Calculated properties

RPBE at r2SCAN's lattice gives a pair made of H in an interstitial position and H in an interstitial position in diamond cubic elemental silicon (Fd$\bar{3}$m) (charge 0, nearly D2d symmetry, local vibrational mode: the 3rd highest of 4, mainly a rattling of the whole H2 molecule) a harmonic wavenumber (64-site cell, one k-point) of 749 cm-1.